| compound | case | functional | remark | shortest Ta–H bond length [Å] | max. Ta-H bond distance [Å] | d_min(Ta–Ta) [Å] | longest Ta–Ta bond [Å] | r(Ta_surf–P_ads) [Å] |
|---|---|---|---|---|---|---|---|---|
| bare Ta(110) | surface Ta atom (bonded to 2 H and 10 Ta, and to P of the adsorbate; 0.2 Å above the adsorbate-free surface's top heavy atom) beside reacted PH3 (split into P (on Ta) and 3 × H (on Ta)), coverage 0.81 per nm² | r2SCAN+rVV10 | other products may be lower | 2.05 | 2.06 | 2.84 | 3.42 | 2.93 |